First-principles data

Ba2NiCrO6 [Fm-3m] by r²SCAN+U => net magnetic moment 0.0 μB per atom
TlLuSe2 [R-3m] by HSE06 => calculated band gap 1.4 eV
U3ON2 [C2/m] by r2SCAN => states at Fermi level 0.70 per eV per atom
BaSi2O2N2 [Cmc2_1] by r2SCAN => density 4.53 g/cm³, energy above competing phases -5 meV/atom, cohesive energy 6.09 eV/atom